Calculated properties

formula & system & functional & remark & result \\
\hline
gaseous CF2ClCF2Cl & name: 1,2-dichlorotetrafluoroethane & binary-encounter-Bethe (BEB) theory on Hartree-Fock orbitals with an ωB97M-V threshold & not checked against measurements & rate coefficient for ionization by electron impact (Maxwell–Boltzmann distribution, k_BT_e = 2 eV) 6.4e-17 m³/s; rate coefficient for ionization by electron impact (Maxwell–Boltzmann distribution, k_BT_e = 3 eV) 8.2e-16 m³/s; rate coefficient for ionization by electron impact (Maxwell–Boltzmann distribution, k_BT_e = 5 eV) 7.7e-15 m³/s; rate coefficient for ionization by electron impact (Maxwell–Boltzmann distribution, k_BT_e = 10 eV) 5.5e-14 m³/s \\
amorphous In-Ga-Zn oxide (In:Ga:Zn = 3:1:2) & Zn atom (bonded to 5 O; 3.97 Å from the defect) at interstitial H (charge -1; as H on metal; nearest metals In at 1.7 Å, Ga at 1.9 Å, Zn at 2.9 Å, Ga at 3.0 Å and Ga at 3.2 Å) & r2SCAN & not checked against measurements; a learned potential made the glass; usually not the lowest form at this charge; without the cell's charged background, about 0.2 eV higher per unit of positive charge; with the core hole its sign may differ & Zn 1s BE shift (initial state only) vs. mean Zn BE of the defect-free film -0.23 eV; ΔEB(Zn 1s, initial state) with respect to the same site in the defect-free cell -0.02 eV \\
reaction RuCp2* → Ru(cyclo[CCHCHCHCH])(Cp)* + H* on Ru(0001) precovered with 1.3 (Cp) per nm² & lateral cell area: 1.59 nm² & harmonic transition-state theory on RPBE//rev-vdW-DF2 & any barrier to entering the layer is left out; may be too fast, as any rise to the separated fragments isn't counted & log10 γ (reaction probability per gas-phase collision with the surface, no blocking by the layer, 300 °C) -11.7 \\
two-atom system of uncharged He and Ti in free space & lowest electronic state found, relative to the separated-atom limit & scalar-relativistic PBE0 & not checked against measurements & interaction energy at a separation of 1.2 Å 5.648 eV; interaction energy at a separation of 1.3 Å 3.573 eV; interaction energy at a separation of 1.4 Å 2.230 eV; interaction energy at a separation of 1.5 Å 1.402 eV; interaction energy at a separation of 1.6 Å 0.902 eV; interaction energy at a separation of 1.8 Å 0.433 eV \\
gas-phase Cu(O2CH)2 fragmentation yielding Cu(O2CH) and O2CH & - & PBE0-D3(BJ)//ωB97X-D3(BJ) & not checked against measurements & ΔE_diss(0 K) 3.55 eV \\
Al(CH3)2 + RuF5 → Al(CH3)2F + RuF4 reaction with all species adsorbed on Al-terminated RuAl(100) & - & rev-vdW-DF2 & - & TS Ru···F distance (bond cleavage) 2.71 angstrom; forming Al-F bond distance at the TS 3.89 angstrom; magnitude of the imaginary vibrational wavenumber at the saddle point, slab kept rigid 201 cm^-1; net Bader charge of the adsorbate at the transition state -2.90 e; zero-point energy contribution to the forward activation barrier -0.04 eV \\
gas-phase reaction Al(N(CH3)2)2(dmap) → Al(CH3NCH2CH(CH3)O)(N(CH3)2)2 + CH3 & dmap: 1-dimethylamino-2-propoxide & optB88-vdW//PBE0-D3(BJ) & not checked against measurements & reaction enthalpy at 298 K 260.3 kJ/mol \\
Σ7 (321)[-111] symmetric tilt grain boundary in fcc Rh & - & LAK + Landauer transport & the same calculation in r2SCAN missed its lab check & resistance-area product 0.495 fΩ m²; R̄ 53.5 %; Landauer–Büttiker conductance per unit area 1.081 ×10¹⁵ S/m² \\
amorphous In-Ga-Zn oxide (In:Ga:Zn = 1:2:1) & Zn atom (bonded to 5 O; to 4 O without the defect; 3.86 Å from the defect) at an O vacancy holding two H (charge +2; as one H on metal and a hydroxyl; the missing O was bonded to 1 In, 2 Ga and 1 Zn; nearest metals Ga at 1.7 Å, Ga at 2.2 Å, In at 2.4 Å, Zn at 2.5 Å and Zn at 3.6 Å) & LAK on r²SCAN geometries & such values missed their lab check; a learned potential made the glass & ⁶⁷Zn C_Q -25.4 MHz \\
α-cristobalite SiO2(101) surface with 2.4 trimethylsiloxy and 2.4 OH groups per nm² & band of the antisymmetric C-H stretch of CH3 bonded to Si (24 modes per cell), A_cell = 1.6 nm² & r²SCAN+rVV10 & such values missed their lab check in r2SCAN+rVV10; one of several forms of this termination & ω_harm (lowest mode of the band) 3075 cm^-1; max. harmonic freq. in the band 3141 cm^-1; harmonic frequency (E ⊥ surface) 3097 cm^-1; harmonic wavenumber ν̃ probed by an in-plane electric field 3106 cm^-1 \\
Si4O5N2-on-silicon system with (001) substrate orientation & Si atom (bonded to 2 O at 1.63 to 1.64 Å, 1 N at 1.72 Å and 1 Si at 2.52 Å; 1.4 Å from the defect's centre; 3.7 Å into the amorphous Si4O5N2 from the interface) at an O vacancy (charge 0; 4.8 Å into the amorphous Si4O5N2 from the interface) in a stack & PBEsol ΔSCF on HSE06 geometries & atoms' shifts narrowly missed their lab check; one small model of the interface; the frozen core made Si's shifts 12% too large in test molecules & change in the same atom's Si 2p binding energy on introducing the defect -0.58 eV; initial-state Si 2p binding energy shift relative to the same atom in the defect-free structure -0.05 eV; Si 2p ΔBE, final-state part (with defect minus without, same atom) -0.53 eV \\
CH2C* → CHC* + H* on Co/Si-terminated CoSi(100) & - & harmonic transition-state theory on rev-vdW-DF2 & this method missed its lab check on barriers & log10(k1/s⁻¹), forward step, T = 200 °C 5.5; log10(k1/s⁻¹), forward step, T = 300 °C 6.8; log10(k1/s⁻¹), forward step, T = 400 °C 7.7; lg(k_rev/s⁻¹) at 300 °C, site-normalised, unit coverages 10.8 \\